PbCd$_2$Se$_2$Te (P3m1) by HSE06 => theoretical band gap 0.33 eV